PBEsol on rescaled r²SCAN geometries gives O bound to the Nb vacancy in Nb₄N₃ [I4/mmm] (the lowest of the inequivalent Nb sites) (remark: not checked against measurements; the lowest interstitial has a host atom off its site, which may take a high barrier to reach; in the undisturbed crystal it would dissolve less, bind to vacancies more strongly and perhaps move faster) a common logarithm of the vacancy content per matrix atom that puts half of the O in O–vacancy complexes at 100 °C of -18.5, a common logarithm of the vacancy content per matrix atom that puts half of the O in O–vacancy complexes at 400 °C of -10.2 and a common logarithm of the vacancy content per matrix atom that puts half of the O in O–vacancy complexes at 800 °C of -6.3.